Simulation summary

crystal	symmetry	theory	real dielectric function ε_1(633 nm)	ε″(633 nm)
BaMg2PtAl	P4/mmm	DFT-r2SCAN	7.2	18
TiAuSi	Pnma	DFT-r2SCAN	4.5	21